hybrid DFT (HSE06) predicts that Ba3NF3 (Pm-3m) has a calculated Eg^dir of 1.62 eV and a calculated E_gap with SO coupling of 1.57 eV. DFT (r2SCAN) predicts that a (1 1 0)-oriented surface of NaAu4In2 (I4/mcm) has a γ_surf of 0.63 J m⁻². DFT (r2SCAN) gives ZrTiZn2 (Fm-3m) a median-to-maximum ratio of the plasma frequencies along the three principal axes of 1, a solar absorptance of a flat surface of 45 %, a light transmittance τv of a layer of thickness 10 nm under daylight illumination of 19 %, a negative of the ratio of the real to the imaginary part of the permittivity at 300 nm of 0.00, a reflectivity at 300 nm of 39 % and a reflectance difference between polarizations at 300 nm of 1 points. DFT (r2SCAN) predicts that the (001) surface of Sc5SiS4 (I4/m) has a workfunction of 3.06 eV. r²SCAN+rVV10 predicts that the (120) surface of Li2CdGeS4 (Pmn21) has a γ_surf of 0.43 J m⁻². Meep, on r²SCAN predicts that YAuPb (F-43m) has a photomask dense-line image contrast of 94.2 % and a mask's best-focus shift between two pitches of 13.4 nm. Meep, on r²SCAN gives Sc2N (Fd-3m) a 365 nm extinction ratio as a wire-grid polarizer of 11.9 dB and a wire-grid polarizer transmittance at 365 nm of 66 %. hybrid DFT (HSE06) predicts that Tm2SnTe (R-3m) (remark: 4f levels left out) has a calculated band gap of 0.00 eV. DFT (r2SCAN) gives HfNiBi (Pmma) a net magnetization of 0.00 μB/atom. Boltzmann equation in the hybrid HSE06 predicts that ordered Mg0.2Zn0.8Te (I-4) (temperature: 300) has an average lattice thermal conductivity at 300 K (HSE06) of 14.01 W/(m K), a lattice contribution to the thermal conductivity at 300 K, minimized over direction (Boltzmann equation, HSE06 hybrid functional) of 13.97 W/(m K), an anisotropy factor κ_lat(max)/κ_lat(min) at T = 300 K from the BTE with the HSE06 hybrid functional of 1.01, a HSE06-BTE average phonon linewidth normalized by frequency at 300 K of 1.00 % and a relative weight of the Wigner coherence term in κ_lat at 300 K (BTE with the HSE06 hybrid functional) of 1.00 %. hybrid HSE06, quasi-harmonic to first order predicts that ilmenite-type ZnMnO3 has a HSE06 direction-averaged linear CTE at 300 K of 8.2 10⁻⁶/K, a linear expansion coefficient α averaged over 300–1000 K with the HSE06 hybrid functional of 9.8 10⁻⁶/K, a HSE06 Grüneisen parameter γ at 300 K of 1.41 and an isochoric temperature derivative of pressure at 300 K from the HSE06 hybrid functional of 4.38 MPa/K. DFT (r2SCAN) predicts that a (1 0 1)-oriented surface of Hf3Al2 (P42/mnm) has a γ_surf of 1.94 J m⁻².